ThN(100)/monoclinic HfZrO₄(001) [ferroelectric hafnia (100)] interface by r2SCAN+rVV10 (remark: this method failed a lab check: work of separation) -> ideal work of separation 2.65 J/m^2
Cmc21 SrBi2Ta2O9(100) on Fm-3m LiF(100) by r2SCAN+rVV10 -> ideal work of separation 0.59 J/m^2, minimum interfacial distance 1.96 Å, interface dipole potential 1.23 eV
Ni(001)/KBr(110) (rock salt type) interface by r2SCAN+rVV10 (remark: this method failed a lab check: a work of adhesion's change between two substrates) -> ideal work of separation 0.66 J/m^2, interfacial work of adhesion (bounded above by 2γ of the metal) 0.66 J/m^2, θc 141 deg
Al(111)/In₂O₃(110) (bixbyite structure) interface by r2SCAN+rVV10 (remark: this method failed its lab check) -> ideal work of separation 1.78 J/m^2, interfacial work of adhesion (bounded above by 2γ of the metal) 1.78 J/m^2
TaRu(101)/K(110) interface by r2SCAN+rVV10 -> ideal work of separation 1.15 J/m^2, minimum interfacial distance 3.23 Å, V_CPD 2.21 eV
MgGeAs₂(100)/monoclinic Al₂O₃(100) interface by r2SCAN+rVV10 -> ideal work of separation 0.48 J/m^2, minimum interfacial distance 2.02 Å, interface dipole potential 0.19 eV
InGaAs₂(001) [zincblende (100)]/CaMg₂As₂(101̄1) interface by r2SCAN+rVV10 -> ideal work of separation 0.77 J/m^2, minimum interfacial distance 2.51 Å, interface dipole potential 1.15 eV
Fd-3m YPt2(100) on Pnma BeAl2O4(101) by r2SCAN+rVV10 (remark: this method failed a lab check: work of separation) -> ideal work of separation 2.26 J/m^2
Im-3m K(110) on P63/mmc MoS2(0001) by r2SCAN+rVV10 (remark: this method failed a lab check: work of separation) -> ideal work of separation 0.68 J/m^2
Cu₃Au(111)/Sn-ended CaSnO₃(010) (orthorhombic perovskite type) interface by r2SCAN+rVV10 (remark: this method failed a lab check: a work of adhesion's change between two substrates) -> ideal work of separation 1.44 J/m^2, interfacial work of adhesion (bounded above by 2γ of the metal) 1.44 J/m^2, θc 97 deg
P63/mmc BaNiO3(10-10) on C2/c Ta2O5(100) by r2SCAN+rVV10 -> ideal work of separation 0.96 J/m^2, minimum interfacial distance 2.23 Å, interface dipole potential -2.92 eV
SiB₃(110)/Ag₂ZnSiS₄(010) interface by r2SCAN+rVV10 -> ideal work of separation 1.83 J/m^2, minimum interfacial distance 1.89 Å, interface dipole potential -0.43 eV